DFT results

r2SCAN run on CaZrV2O8 (I-4m2) finished: frequency of the most intense Raman mode = 921 cm⁻¹, area percentage of the strongest Raman peak = 24, absolute Raman scattering efficiency of the strongest line = 380 ×10⁻⁹ per cm per sr, Raman efficiency summed over all modes = 1600 ×10⁻⁹ per cm per sr, ⟨ε∞⟩ = 4.39